Simulation summary

We ran r2SCAN meta-GGA on hexagonal Pt2PdMg3Sc3 (P-62m, no. 189) and found that its average volume per atom is 18.9 A^3/atom.
When tetragonal PtNi2Hf2 (P4/mbm, no. 127) is calculated with r2SCAN meta-GGA, the optical reflectivity R at 450 nm is 43 %, the optical reflectivity R at 550 nm is 50 %, the optical reflectivity R at 633 nm is 56 % and the optical reflectivity R at 650 nm is 56 %.
We ran r2SCAN meta-GGA on CaYGa (Pnma) and found that its bulk modulus B is 32 GPa.
We ran r²SCAN+rVV10 on rhombohedral Np3PaRb4S8 (R-3m, no. 166) and found that its Bader partial charge averaged over Rb sites is 0.79 e, its Bader partial charge averaged over Pa sites is 2.14 e, its Bader partial charge averaged over Np sites is 1.82 e and its Bader partial charge averaged over S sites is -1.34 e.
When tetragonal Cu4Mg8Ca (I4/mmm, no. 139) is calculated with r2SCAN meta-GGA, the real part of the relative permittivity at 633 nm is -16 and the ε″(633 nm) is 10.
When triclinic Fe3H8P2O8 (P-1, no. 2) is calculated with r²SCAN+rVV10, the NN H–H separation is 0.76 angstrom, the nearest-neighbour P–O distance is 1.54 angstrom and the nearest-neighbour Fe–O distance is 1.90 angstrom.
When rhombohedral NiKP3O9 (R3, no. 146) is calculated with r²SCAN+U, the average Bader volume per K atom is 19.8 Å3, the average Bader volume per Ni atom is 8.7 Å3, the average Bader volume per P atom is 3.0 Å3 and the average Bader volume per O atom is 16.3 Å3.
We ran r2SCAN meta-GGA on rhombohedral BiCeBa2O6 (R-3, no. 148) and found that its average volume per atom is 16.9 A^3/atom.
When orthorhombic Ag5PtLa6 (Cmmm, no. 65) is calculated with r2SCAN meta-GGA, the ΔE_f is -0.42 eV atom⁻¹.
We ran r2SCAN meta-GGA on Ca2MgGa3 (Cm) and found that its ρλ product along the least favorable axis is 45.0 ×10⁻¹⁶ Ω m².
We ran r2SCAN meta-GGA on CaAgAu (Pnma) and found that its L* is 84, its color coordinate a* is -3, its CIELAB yellow-blue coordinate b* is 3 and its CIELAB chroma C* is 4.
When rhombohedral Au2Pt7Ba3 (R-3m, no. 166) is calculated with r2SCAN meta-GGA, the nearest-neighbour Pt–Au distance is 2.77 angstrom, the NN Pt–Pt separation is 2.80 angstrom, the nearest-neighbour Ba–Pt distance is 3.22 angstrom and the nearest-neighbour Ba–Au distance is 3.25 angstrom.
We ran r²SCAN+U+rVV10 shifted to the HSE06 gap on monoclinic MnCaCsCl5 (C2/c, no. 15) and found that its static refractive index n(0) is 1.63, its ε_∞ is 2.66, its real part of the complex refractive index at 589 nm is 1.65, its birefringence Δn at long wavelengths is 0.019, its double refraction for 589 nm light is 0.021 and its Abbe number (ν_d) is 44.
When orthorhombic Bi4PtPdBa2 (Amm2, no. 38) is calculated with r²SCAN+rVV10, the intraband plasma frequency is 3.45 eV, the root-mean-square Fermi velocity is 6.47 ×10⁵ m/s, the λ × ρ_0 is 28.6 ×10⁻¹⁶ Ω m², the minimum plasma frequency is 2.17 eV, the ω_p,max is 4.20 eV and the product of resistivity and electron mean free path along the most favourable axis is 19.6 ×10⁻¹⁶ Ω m².
When orthorhombic SnK4Te2Se2 (Pnma, no. 62) is calculated with HSE06 hybrid DFT, the calculated band gap E_g is 2.42 eV.
When cubic WMgSr2O6 is calculated with r2SCAN meta-GGA, the average Bader volume per Sr atom is 16.0 Å3, the average Bader volume per Mg atom is 4.3 Å3, the average Bader volume per W atom is 8.3 Å3 and the average Bader volume per O atom is 13.2 Å3.
We ran r2SCAN meta-GGA on Li3TlIn2O6 (C2/m) and found that its calculated smallest same-k valence-to-conduction gap with SOC is 2.27 eV.
When cubic Bi2Pd6P (Fm-3m, no. 225) is calculated with r2SCAN meta-GGA (remark: metallic, and in good metals electrons carry most of the heat), the bulk-to-shear modulus ratio is 7.09, the longitudinal acoustic velocity is 3.76 km s⁻¹, the shear-wave speed c_s is 1.29 km s⁻¹, the mean acoustic wave velocity is 1.47 km s⁻¹, the Debye temperature T_D is 168 K and the minimum phonon thermal conductivity is 0.52 W m-1 K-1.
When Ba4SiSb4 (P42/nmc) is calculated with r²SCAN+rVV10, the barium 5p occupation number per atom is 6.0, the mean energy of the filled barium 5p states measured from the valence band edge is -13.58 eV, the silicon 3p occupation number per atom is 2.8, the antimony 5s occupation number per atom is 1.7, the mean energy of the filled antimony 5s states measured from the valence band edge is -8.41 eV and the antimony 5p occupation number per atom is 4.5.
We ran r2SCAN meta-GGA on TaPd5As (P4/mmm) and found that its average Bader volume per Ta atom is 13.2 Å3, its average Bader volume per Pd atom is 16.6 Å3 and its average Bader volume per As atom is 15.8 Å3.
We ran r2SCAN meta-GGA on tetragonal La8Ge5Bi (I-4, no. 82) and found that its calculated band gap E_g is 0.00 eV.
When trigonal IrCaAsO6 (P-31c, no. 163) is calculated with r2SCAN meta-GGA, the energy offset ΔE to the next same-spin valence band is 0.49 eV.
We ran r2SCAN meta-GGA on tetragonal Zn2PdMg3 (P4/mmm, no. 123) and found that its stiffness matrix element C11 is 89.9 GPa, its stiffness matrix element C12 is 58.2 GPa, its stiffness matrix element C13 is 61.2 GPa, its stiffness matrix element C33 is 86.2 GPa, its stiffness matrix element C44 is 63.2 GPa and its stiffness matrix element C66 is 61.1 GPa.
We ran r2SCAN meta-GGA on hexagonal SnAlTi6 (P-6m2, no. 187) and found that its real part of the relative permittivity at 633 nm is 2.4 and its ε″(633 nm) is 26.